Computed values

| crystal | symmetry | method | result |
|---|---|---|---|
| tetragonal bismuth cobaltite | - | r²SCAN+U | unsigned on-site spin magnetic moment (Co, w/ SOC) 2.72 μB |
| PaSc2Rb2S6 | C2/m | r²SCAN+rVV10 | unsigned on-site spin magnetic moment (Pa, w/ SOC) 0.78 μB; net μ_spin (SOC) 0.93 μB per formula unit |